Compound	Space group	System	Theory	Remark	Result
amorphous In-Ga-Zn oxide (In:Ga:Zn = 10:1:1)	-	O atom (bonded to 3 In and 1 Ga at 1.87 to 2.34 Å), defect-free, quenched sample 7	HSE06 on r2SCAN geometries	such values missed their lab check; a learned potential made the glass	¹⁷O quadrupole coupling constant (C_Q) -2.79 MHz
4H-SiC	P63mc	B on Si's site next to Be on Si's site, 4H polytype, charge 0, spin 1/2, on the hexagonal site of Si and the hexagonal site of Si, about C1 symmetry, nucleus: C with 4 Si at 1.89 to 1.93 Å, 3.06 Å from the atom with the most spin	HSE06 hybrid DFT	the cell is far too small for this state	isotropic HFCC for ¹³C 3.08 MHz; axial component b of the carbon-13 hyperfine tensor (A∥ = a + 2b) 3.63 MHz; net spin within the atom's Voronoi cell 0.032 electrons; s contribution to the site's PAW-sphere spin magnetisation 0.001 electrons; p-orbital spin population in the atom's PAW sphere 0.020 electrons
gaseous Ir(SiH2Cl)Cl4	-	-	r2SCAN-D4//ωB97X-D3(BJ)	the singlet is spin-contaminated, so the true gap may be twice this; a species has a lower, rearranged form; strong spin-orbit coupling is left out	ΔE(triplet → singlet) 19.2 kJ mol⁻¹
reduced-density amorphous InGaZnO$_{4}$ (ρ = 4.75 g cm⁻³)	-	In atom (neighbours O at 2.09, 2.09, 2.25 and 2.34 Å; H at 1.74 Å; nearest metal Zn at 3.03 Å; 1.74 Å from the defect) at two interstitial H from a split H2 (charge 0; as one H on metal and a hydroxyl; the metals nearest to either H are In at 1.7 Å, Zn at 2.4 Å, Zn at 2.4 Å, In at 2.8 Å and Zn at 3.4 Å)	r2SCAN meta-GGA	such values missed their lab check, which had only other elements; a learned potential made the glass; the structure isn't a minimum in HSE06	C_Q(¹¹⁵In) -368 MHz; electric field gradient asymmetry parameter 0.69
a-InZnO (In:Zn = 5:1)	-	O atom (bonded to 3 In; 3.66 Å from the defect) at an O vacancy holding two H (charge +2; as one H on metal and a hydroxyl; the missing O was bonded to 3 In; nearest metals In at 2.0 Å, In at 2.1 Å, In at 2.3 Å, Zn at 3.4 Å and In at 3.6 Å)	r2SCAN meta-GGA	not checked against measurements; a learned potential made the glass; without the cell's charged background, about 0.2 eV higher per unit of positive charge; with the core hole its sign may differ	initial-state O 1s core-level binding energy shift relative to the O average in the defect-free film -0.47 eV; O 1s binding energy shift in the initial-state approximation, relative to the same atom without the defect 0.10 eV
InAs:Ca (F-43m, [Ca] = 1.1×10²¹ cm⁻³, 6.25% of the In sublattice)	-	ordered doping with neutral centers, lattice parameters constrained to undoped r2SCAN+rVV10 values, excluding spin-orbit coupling	HSE06 on r2SCAN geometries	this method missed its lab check	Burstein–Moss shift ΔE$_{BM}$ (undoped host, rigid bands, same hole concentration) 0.592 eV; Drude effective mass for an equal density of holes in the rigid bands of the undoped host 0.477 m_e; bare plasma frequency ω$_{p}$ of the pristine host under rigid-band p-type doping to the same carrier density 1.79 eV
diffusion of the interstitial F in bulk Al3Sc	-	-	RPBE	the same calculation in r2SCAN missed its lab check	barrier to migration 0.50 eV
fourth transition state in the aqueous cleavage of the Si-N bond of Si(OSiH3)2(NH2)-NHSiH3 (a cluster model of silicon oxynitride) by F⁻ with NH4⁺	-	3 further explicit waters, etchant at 1 mol/L, its parts already together, associative path; at this point: H transfer	ωB97M-V/SMD//B3LYP-D4	-	Wiberg bond index of the Si–N bond to the leaving group 0.65; IAO partial charge of the central Si 1.79 e; partial charge on the leaving nitrogen from intrinsic atomic orbital analysis -1.19 e
RuCl4 adsorbed on Ru(0001) precovered with 9.8 O per nm²	-	1.02 nm² cell	r2SCAN+rVV10//rev-vdW-DF2	the same calculation in rev-vdW-DF2 missed its lab check on clean surfaces; may be bound too weakly, as this method favours another spin	E$_{ads}$ (negative if bound) -3.02 eV
the reaction HCOOH* → CHOH* + O* on Ir(111) precovered with 2.9 CH2CHCH2 per nm²	-	1.03 nm² cell	harmonic transition-state theory on rev-vdW-DF2	this method missed its lab check on clean surfaces' barriers; any barrier to entering the layer is left out	log10 of the probability of reaction per impinging gas molecule at 300 °C, provided the layer does not block it -7.3
SiO$_{2}$ on (1$\bar{1}$00)-oriented SiC (4H polytype)	-	interstitial C (charge +2; 0.9 Å into the 4H-SiC from the interface; nearest its centre are C at 0.0 Å, C at 1.5 Å and C at 1.5 Å) in a stack	PBEsol on HSE06 geometries	atoms' shifts narrowly missed their lab check; one small model of the interface; includes a wider rearrangement of the stack; atoms move off their sites	defect-induced Si 2p XPS binding energy shift in the initial-state approximation for the one atom of the higher-valued of 2 types located 3.1 Å from the center of the defect 1.49 eV; defect-induced chemical shift of the carbon 1s binding energy (initial state, one atom, lower-valued of 2 environments at 3.2 Å from the defect centre) 0.73 eV; defect-induced C 1s XPS binding energy shift in the initial-state approximation for the one atom of the higher-valued of 2 types located 3.2 Å from the center of the defect 1.02 eV
hydrogen transfer to the surface (Si$_{3}$H$_{8}$* → SiH$_{3}$SiHSiH$_{3}$* + H*) on Si-terminated C54-TiSi$_{2}$(111) with an initial I adatom density of 5.9 nm⁻²	-	cell cross-section 1.36 nm^2	harmonic transition-state theory on r2SCAN+rVV10//rev-vdW-DF2	the same calculation in rev-vdW-DF2 missed its lab check on clean surfaces' barriers; the surface itself rearranges; the layer rearranges into a higher form than its reference, and a lower one may exist; the layer has a lower arrangement that the search missed	base-10 logarithm of the per-site reverse rate constant in s⁻¹ at 300 °C and unit coverages 3.9